Computed values

Q: What does HSE06 give for triclinic C₉H₁₁Cl₃N₂O₃ (P1̄)?
A: The computed band gap is 4.85 eV.

Task: estimate the r2SCAN result for triclinic Ca₂Nb₂O₇ (P1̄).
Answer: electron density-of-states effective mass 14 mₑ, effective density of states at the conduction band edge at 300 K 1.3e+21 per cm³, energy distance from the lowest conduction band to the next 0.00 eV, hole mass 27 mₑ, hole density-of-states effective mass 14 mₑ and N_v at 300 K 1.3e+21 per cm³

Q: What does r2SCAN give for the 155Gd Mössbauer spectrum of Gd3AgSnS7 (P63)?
A: The Gd IS (vs. SmPd₃ source) is 0.58 mm/s, the Mössbauer quadrupole coupling of gadolinium is -4.04 mm/s, the electric field gradient V_zz at Gd is -9.17 ×10²¹ V/m² and the Gd-site field-gradient asymmetry parameter is 0.22.

Task: estimate the r2SCAN result for tetragonal PdPt₂Zn₄ (I4/mmm).
Answer: magnitude of the Zn quadrupole coupling constant 23.5 MHz and highest Zn NQR frequency 6.76 MHz